First-principles data

Y2Ag3 (I4/mmm, tetragonal)
functional: r²SCAN
elongation of the Wulff shape: 1
flatness of the Wulff polyhedron: 1
percentage of total facet area from the dominant form in the equilibrium morphology: 23 %
Wulff-averaged surface energy: 1.12 J m-2
energy of formation of a 5 nm nanocrystal: -0.104 eV per atom
equilibrium morphology sphericity: 0.96

AlMo4Se8 (F-43m, cubic)
functional: r²SCAN
elongation of the Wulff shape: 1
flatness of the Wulff polyhedron: 1
percentage of total facet area from the dominant form in the equilibrium morphology: 100 %
Wulff-averaged surface energy: 0.37 J m-2
energy of formation of a 5 nm nanocrystal: -0.678 eV per atom
equilibrium morphology sphericity: 0.806

minrecordite CaZn(CO3)2
functional: r²SCAN+rVV10
elongation of the Wulff shape: 1
flatness of the Wulff polyhedron: 1.3
percentage of total facet area from the dominant form in the equilibrium morphology: 76 %
Wulff-averaged surface energy: 0.69 J m-2
energy of formation of a 5 nm nanocrystal: -1.986 eV per atom
equilibrium morphology sphericity: 0.88

SrAu2In2 (Pnma)
functional: r²SCAN+rVV10
elongation of the Wulff shape: 1
flatness of the Wulff polyhedron: 1
percentage of total facet area from the dominant form in the equilibrium morphology: 30 %
Wulff-averaged surface energy: 0.931 J m-2
energy of formation of a 5 nm nanocrystal: -0.447 eV per atom
equilibrium morphology sphericity: 0.96

Nb2Cu (Fmmm, orthorhombic)
functional: r²SCAN
elongation of the Wulff shape: 1.04
flatness of the Wulff polyhedron: 1.02
Wulff-averaged surface energy: 2.16 J m-2
energy of formation of a 5 nm nanocrystal: 0.302 eV per atom
equilibrium morphology sphericity: 0.95

Mg3CdS4 (P-43m, cubic)
functional: r²SCAN+rVV10
elongation of the Wulff shape: 1
flatness of the Wulff polyhedron: 1
percentage of total facet area from the dominant form in the equilibrium morphology: 100 %
Wulff-averaged surface energy: 0.73 J m-2
energy of formation of a 5 nm nanocrystal: -1.287 eV per atom
equilibrium morphology sphericity: 0.905

BiSc3Te2 (Immm, orthorhombic)
functional: r²SCAN+rVV10
elongation of the Wulff shape: 1.02
flatness of the Wulff polyhedron: 1
Wulff-averaged surface energy: 0.55 J m-2
energy of formation of a 5 nm nanocrystal: -1.027 eV per atom
equilibrium morphology sphericity: 0.81

ZnGa2GeN4 (I-42m, tetragonal)
functional: r²SCAN
elongation of the Wulff shape: 1.01
flatness of the Wulff polyhedron: 1
percentage of total facet area from the dominant form in the equilibrium morphology: 64 %
Wulff-averaged surface energy: 2.02 J m-2
energy of formation of a 5 nm nanocrystal: -0.300 eV per atom
equilibrium morphology sphericity: 0.91

Co3Pd5 (P4/mmm)
functional: r²SCAN
elongation of the Wulff shape: 1
flatness of the Wulff polyhedron: 1.17
Wulff-averaged surface energy: 1.642 J m-2
energy of formation of a 5 nm nanocrystal: 0.178 eV per atom
equilibrium morphology sphericity: 0.94

rutile RhO2
functional: r²SCAN
elongation of the Wulff shape: 1.1
flatness of the Wulff polyhedron: 1
percentage of total facet area from the dominant form in the equilibrium morphology: 45 %
Wulff-averaged surface energy: 1.64 J m-2
energy of formation of a 5 nm nanocrystal: -0.816 eV per atom
equilibrium morphology sphericity: 0.92

CsHg (P-1, triclinic)
functional: r²SCAN+rVV10
elongation of the Wulff shape: 1.02
flatness of the Wulff polyhedron: 1.091
percentage of total facet area from the dominant form in the equilibrium morphology: 24 %
Wulff-averaged surface energy: 0.20 J m-2
energy of formation of a 5 nm nanocrystal: -0.166 eV per atom

La3Si2O (C2/c, monoclinic)
functional: r²SCAN
elongation of the Wulff shape: 1.05
flatness of the Wulff polyhedron: 1.14
percentage of total facet area from the dominant form in the equilibrium morphology: 26 %
Wulff-averaged surface energy: 0.796 J m-2
energy of formation of a 5 nm nanocrystal: -1.346 eV per atom
equilibrium morphology sphericity: 0.95

sigma-Nb2Al
functional: r²SCAN+rVV10
elongation of the Wulff shape: 1.01
flatness of the Wulff polyhedron: 1
percentage of total facet area from the dominant form in the equilibrium morphology: 23 %
Wulff-averaged surface energy: 2.63 J m-2
energy of formation of a 5 nm nanocrystal: 0.000 eV per atom
equilibrium morphology sphericity: 0.97

Sc5Se4S (I4/m, tetragonal)
functional: r²SCAN
elongation of the Wulff shape: 1
flatness of the Wulff polyhedron: 1.012
percentage of total facet area from the dominant form in the equilibrium morphology: 66 %
Wulff-averaged surface energy: 0.53 J m-2
energy of formation of a 5 nm nanocrystal: -1.774 eV per atom
equilibrium morphology sphericity: 0.81

LiPdSn2 (R3m)
functional: r²SCAN
elongation of the Wulff shape: 1
flatness of the Wulff polyhedron: 1.53
percentage of total facet area from the dominant form in the equilibrium morphology: 23 %
Wulff-averaged surface energy: 0.636 J m-2
energy of formation of a 5 nm nanocrystal: -0.302 eV per atom
equilibrium morphology sphericity: 0.92

Mg2GeO4 (Fd-3m)
functional: r²SCAN
remark: with most of the surface rearranged
elongation of the Wulff shape: 1
flatness of the Wulff polyhedron: 1
percentage of total facet area from the dominant form in the equilibrium morphology: 43 %
Wulff-averaged surface energy: 1.83 J m-2
energy of formation of a 5 nm nanocrystal: -2.432 eV per atom
equilibrium morphology sphericity: 0.958

Zr3O (R32, rhombohedral)
functional: r²SCAN
elongation of the Wulff shape: 1.05
flatness of the Wulff polyhedron: 1
Wulff-averaged surface energy: 1.857 J m-2
energy of formation of a 5 nm nanocrystal: -1.256 eV per atom
equilibrium morphology sphericity: 0.95

Ba2NiO4 (I4/mmm)
functional: r²SCAN
elongation of the Wulff shape: 1
flatness of the Wulff polyhedron: 1.88
percentage of total facet area from the dominant form in the equilibrium morphology: 50 %
Wulff-averaged surface energy: 0.516 J m-2
energy of formation of a 5 nm nanocrystal: -2.016 eV per atom

MgGeF6 (R-3, rhombohedral)
functional: r²SCAN+rVV10
elongation of the Wulff shape: 1.064
flatness of the Wulff polyhedron: 1
percentage of total facet area from the dominant form in the equilibrium morphology: 97 %
Wulff-averaged surface energy: 0.60 J m-2
energy of formation of a 5 nm nanocrystal: -3.118 eV per atom
equilibrium morphology sphericity: 0.82

β-ZrSi
functional: r²SCAN
elongation of the Wulff shape: 1.22
flatness of the Wulff polyhedron: 1.011
percentage of total facet area from the dominant form in the equilibrium morphology: 72 %
Wulff-averaged surface energy: 1.73 J m-2
energy of formation of a 5 nm nanocrystal: -0.724 eV per atom
equilibrium morphology sphericity: 0.89

AgAu4 (I4/m, tetragonal)
functional: r²SCAN+rVV10
elongation of the Wulff shape: 1
flatness of the Wulff polyhedron: 1.01
Wulff-averaged surface energy: 1.284 J m-2
energy of formation of a 5 nm nanocrystal: 0.131 eV per atom
equilibrium morphology sphericity: 0.94

CaFeO3 (Pnma, orthorhombic)
functional: r²SCAN
elongation of the Wulff shape: 1.04
flatness of the Wulff polyhedron: 1.01
Wulff-averaged surface energy: 1.006 J m-2
energy of formation of a 5 nm nanocrystal: -2.189 eV per atom
equilibrium morphology sphericity: 0.92

orthorhombic LaScO3
functional: r²SCAN
elongation of the Wulff shape: 1.023
flatness of the Wulff polyhedron: 1.02
percentage of total facet area from the dominant form in the equilibrium morphology: 59 %
Wulff-averaged surface energy: 1.28 J m-2
energy of formation of a 5 nm nanocrystal: -3.696 eV per atom
equilibrium morphology sphericity: 0.93

Tm4GeSe3 (I4/mmm)
functional: r²SCAN+rVV10
elongation of the Wulff shape: 1.04
flatness of the Wulff polyhedron: 1
Wulff-averaged surface energy: 0.88 J m-2
energy of formation of a 5 nm nanocrystal: -1.669 eV per atom
equilibrium morphology sphericity: 0.82
{001} Wulff area fraction: 30.8 %